reaction Ru(acac)2(CO)2(g) + 2 Al(CH3)3(g) → Ru(s) + 2 Al(acac)(CH3)2(g) + 3/4 Hacac(g) + 1/4 CO2(g), Hacac: acetylacetone (enol), acac: acetylacetonate; ωB97M(2) with measured sublimation enthalpies (remark: the same calculation in ωB97M-V missed its lab check); ΔH_r at 298 K: -4.17 eV
reaction Mo((CH3)3CN)2(N(CH3)2)2(g) + 16/3 O3(g) → Mo(s) + 12 CO(g) + 15 H2(g) + 4 NO(g); ωB97M-V with measured sublimation enthalpies (remark: this method missed its lab check); ΔH_r at 298 K: -18.50 eV
reaction 1/2 [IrCl3]2(g) → Ir(s) + 3/2 Cl2(g); ωB97M-V with measured sublimation enthalpies (remark: this method missed its lab check); ΔH_r at 298 K: 0.41 eV
reaction Rh(acac)3(g) + 3/2 CH3CH2OH(g) → Rh(s) + 3 Hacac(g) + 3/2 CH3CHO(g), Hacac: acetylacetone (enol), acac: acetylacetonate; ωB97M-V with measured sublimation enthalpies (remark: this method missed its lab check); ΔH_r at 298 K: -0.06 eV